DFT results

* In2 Pb1 Sr1 Zn1 (space group I4mm): r2SCAN meta-GGA heat of formation -0.35 eV/atom
* 1T-platinum(IV) selenide (space group P-3m1): BEEF-vdW (remark: doubtful: it relaxed to a cell whose proportions differ from the given one's by over 8%) heat of formation -0.35 eV/atom
* ordered NbTiMo0.5W0.5Co (space group Pma2), 2 + 2 superlattice: DFT-LDA (remark: doubtful: it includes the strain energy of another functional's geometry) heat of formation -0.15 eV/atom
* ordered Fe3Al0.5Ga0.5 (space group P4/mmm), 1 + 1 superlattice: r2SCAN meta-GGA (remark: doubtful: it includes the strain energy of another functional's geometry) heat of formation -0.09 eV/atom
* Cd6 La1 Y1 (space group P4/mmm), 1 + 1 superlattice: HSE06 hybrid DFT heat of formation -0.34 eV/atom
* Bi1 O2 Y2 (space group I4/mmm): HSE06 hybrid DFT (remark: doubtful: it includes the strain energy of another functional's geometry) heat of formation -2.90 eV/atom
* Ti3Ag (space group Pm-3n): AM05 (remark: doubtful: it includes the strain energy of another functional's geometry) heat of formation -0.03 eV/atom
* C1 Ga1 La2 Sc1 (space group P4/mmm): RPA@r2SCAN (remark: doubtful: it includes the strain energy of another functional's geometry) heat of formation -0.35 eV/atom